DFT results

Ca2Si3C in R32, No. 155, Cl at the C position (ClC), site fraction 1/4 by GGA-PBE => avg. dopant–NN distance (3 neighbors) 2.626 angstrom, relative change in volume per atom 12.30 %
TaMoS2Te2 in P3m1, No. 156, P at the S position (PS) (next to 3 Mo), site fraction 1/8 by PBE+D3(BJ) => avg. dopant–NN distance (3 neighbors) 2.418 angstrom
B3N2P in R32, No. 155, Si at the N position (SiN) (site 2 of 2), site fraction 1/12 by PBE+D3(BJ) => avg. dopant–NN distance (3 neighbors) 2.098 angstrom, relative change in volume per atom 4.449 %
β-silicon nitride, O at the N position (ON) (site 1 of 2), site fraction 1/16 by GGA-PBEsol => avg. dopant–NN distance (3 neighbors) 1.807 angstrom, relative change in volume per atom 0.843 %